Calculated properties

## MgSSeTe2Zn3 (space group No. 38)
r2SCAN meta-GGA results
harmonic mean of the directional hole effective masses: 0.309 m0
highest Gamma-point phonon wavenumber of the calculated cell: 346.2 cm^-1
ΔH_mix relative to MgZn3S3Se (Amm2) and MgZn3Te3Se (Amm2): -2.293 meV atom⁻¹

## GaPSe2Te2 (space group No. 1)
PET-OMAD-S (machine-learned potential) results
remark: doubtful: it relaxed to a cell whose proportions differ from the given one's by over 8%
E_form: -0.12 eV atom⁻¹

## Ca3ZnAl3Ga2 (space group P-62m), on the lattice of Ca3ZnAl3Sn2
TM results
theoretical band gap: 0.00 eV

## S2Sb2Te (space group No. 166)
PET-OMAD-S+D3(BJ) (machine-learned potential) results
lowest optical phonon frequency at Γ (imaginary shown as negative): 60.56 cm^-1